At the GGA-PBEsol level, the (110) surface of VIr8 in I4/mmm (11.4 Å film) shows a density of electronic states g(E) within roughly 0.2 eV on either side of the Fermi level of 1.102 states/eV per atom.
At the TM level, the (001) surface plane of ytterbium platinum germanide (YbPtGe) in Pnma (film 11.2 angstroms in thickness) (remark: doubtful: it includes the strain energy of another functional's geometry) shows a specific surface energy of 1.58 J m-2.
At the GGA-PBEsol level, Al incorporated on the Zn sublattice (next to 2 Pt and 1 Zn) in Y₂PtZn₃ intermetallic in Pmm2 (on 1 of 24 sublattice sites) shows a density of electronic states g(E) within roughly 0.4 eV on either side of the Fermi level of 0.639 states/eV per atom.
At the HSE level, the (110) surface plane of CaLaAuZn intermetallic in F4̄3m (film 10.3 angstroms in thickness) shows a density of electronic states g(E) within roughly 0.2 eV on either side of the Fermi level of 0.679 states/eV per atom.
At the HSE level, Cs2TaBr6 in P-3m1 shows a density of electronic states g(E) within roughly 0.2 eV on either side of the Fermi level of 0.888 states/eV per atom.
According to r²SCAN, N substituting for C (site 6 of 8) in W3Si5C8 in Pm (1 in 16) has a lattice constant a of 5.634 angstrom, a unit cell dimension b of 3.070 angstrom, a unit-cell edge length c of 10.47 angstrom, a mean dopant–neighbour distance over the 4 closest atoms of 1.968 angstrom and a volume change per atom of -0.457 %.
According to r²SCAN, Sn incorporated on the Al sublattice in strontium gallium aluminum sulfide (SrGaAlS₄) in P4/nbm (on 1 of 4 sublattice sites) has a substitution energy of 3.82 eV.
According to DFT-LDA, a (110)-oriented film of SrTl intermetallic (approximately 8 Å thick) has an electron work function of 3.46 eV.
At the HSE level, Se incorporated on the P sublattice (site 1 of 4) in tantalum niobium phosphide (TaNb₅P₆) in C2 (on 1 of 18 sublattice sites) shows a calculated occupied-unoccupied gap of 0.000 eV.
At the HSE level, Sb incorporated on the Pd sublattice in TiPd₂ intermetallic in I4/mmm (on 1 of 18 sublattice sites) (remark: doubtful: it includes the strain energy of another functional's geometry) shows a substitution energy of -0.48 eV.
At the vdW-DF3-opt2 level, Sb substituting for Cd in CdHg2ZnS4 in P3m1 (1 in 4) (remark: doubtful: it includes the strain energy of another functional's geometry) shows a substitution energy of 2.32 eV.
At the optB88-vdW level, the (100) surface plane of SrCo₂Ga₂ intermetallic in P4/nmm (film 10.4 angstroms in thickness) shows a density of electronic states g(E) within roughly 0.2 eV on either side of the Fermi level of 0.744 states/eV per atom, a spin polarization near the Fermi level of -30.00 % and a max. atomic spin moment m_s of 1.023 μB.
According to r2SCAN-L, Mg2Zn3S2Te3 in R3m (remark: doubtful: it includes the strain energy of another functional's geometry) has a formation energy per atom of -0.84 eV/atom.
At the r2SCAN+rVV10+SOC level, a neutral Te vacancy in ordered MoS₀.₅SeTe₀.₅ in Pmn2₁ (24-atom simulation cell, with respect to the elemental phases) shows a formation enthalpy of 2.22 eV.
At the r2SCAN+D4 level, a neutral P vacancy (site 2 of 2) in magnesium phosphide (MgP₂) in Pna2₁ (supercell of 48 atoms) shows a cell spin magnetic moment of 1 μB and a max. atomic spin moment m_s of 0.216 μB.
According to GGA-PBEsol, the (11-20) surface of LiYbPb in P-6m2 (9.7 Å film) has an electron work function of 3.51 eV.
According to PET-OMat-S+D3(BJ) (machine-learned potential), AgGaInNaTe₄ in I4̄ has a polycrystalline shear modulus in the Voigt-Reuss-Hill approximation of 5.13 GPa, a VRH-averaged elastic modulus E of 14.66 GPa, an ω_max(Γ) of the simulation cell of 212.4 cm^-1, a ΔE_mix vs. I4̄2m NaAgIn₂Te₄ and I4̄2m NaAgGa₂Te₄ of -1.094 meV per atom, a Poisson's ratio (Voigt–Reuss–Hill average) of 0.428 and a v_L (polycrystal) of 2.831 km/s.
At the r²SCAN level, the (110) surface plane of Ni₄CuSn intermetallic in C2/m (film 13.0 angstroms in thickness) shows an electron work function of 4.62 eV.
At the r²SCAN level, the (101) surface of Rh2CoAl3 in P4/mmm (11.1 Å film) (remark: doubtful) shows an electron work function of 4.01 eV.
According to r²SCAN, ordered Hf₀.₅Zr₀.₅RhCuZn in C222 has an atomic volume of 15.0 Å3/atom.
At the PBEsol0 level, V substituting for Cu in delafossite LaCuO2 in R-3m (1 in 8) shows a calculated widest DOS gap near the Fermi level E_F of 1.820 eV, a calculated occupied-unoccupied gap of 1.820 eV and a cell spin magnetic moment of 2 μB.
According to HISS, a sheet of HfSTe (remark: doubtful) has an ionization potential of 5.33 eV.
At the HISS level, ZrTiPt2Pd4 in P4/mmm shows a ΔE_mix vs. P4/mmm ZrPtPd₂ and P4/mmm TiPtPd₂ of 4.836 meV per atom.
According to r2SCAN+D3(BJ), the (001) surface plane of tantalum niobium oxide (TaNb₂O₆) in P4₂/mnm (film 13.1 angstroms in thickness) has an electron work function of 3.14 eV.
According to HSE, a neutral Ga vacancy (site 2 of 2) in sodium silver gallium sulfide (NaAgGa₂S₄) in I4̄ (supercell of 32 atoms) has a calculated widest DOS gap near the Fermi level E_F of 2.241 eV, a calculated occupied-unoccupied gap of 0.000 eV, a cell spin magnetic moment of 3 μB and a max. atomic spin moment m_s of 0.274 μB.
At the SevenNet-l3i5 (machine-learned potential) level, Sc₃Hf₉Al₂₂Ga₂ intermetallic in P1 (middle pair) (remark: doubtful: the cells may differ in a second way, such as a distortion that only some of them made, so their differences needn't come from the stated change) shows an energy of the pair relative to the two isolated defects of 0.013 eV.
At the HSE level, As incorporated on the Sb sublattice (site 4 of 4) in gallium aluminum antimonide (Ga₅Al₂Sb₇) in I4̄m2 (on 1 of 14 sublattice sites) shows a calculated widest DOS gap near the Fermi level E_F of 1.044 eV and a calculated occupied-unoccupied gap of 1.044 eV.
According to DFT-LDA, a neutral Ga interstitial in ordered In₀.₂₅Ga₀.₇₅P₀.₇₅Sb₀.₂₅ in Pmm2 (32-atom simulation cell, with respect to the elemental phases) (remark: doubtful: it includes the strain energy of another functional's geometry) has a formation enthalpy of 2.31 eV.
According to GGA-PBEsol, neutral H in an interstitial position in cesium silver phosphide (Cs₃Ag₃P₂) in R3̄m (32-atom simulation cell, with respect to the elemental phases) (remark: doubtful) has a formation enthalpy of 0.90 eV.
According to SCAN0, AuAlGeSe4 in C2 has a calculated VBM–CBM gap of 2.68 eV.
At the PET-MAD-S 1.6+D3(BJ) (machine-learned potential) level, S₄Se₂Sn₂Zr in C2/m (remark: without LO-TO splitting) shows a highest phonon wavenumber at q = 0 (without LO–TO splitting) of 327 cm^-1.
At the PET-OMat-S (machine-learned potential) level, Sb incorporated on the Sn sublattice (site 2 of 3) in tin telluride (Sn₅Te₇) in P3̄m1 (on 1 of 15 sublattice sites) (remark: doubtful: it includes the strain energy of another functional's geometry) shows a substitution energy of 0.20 eV.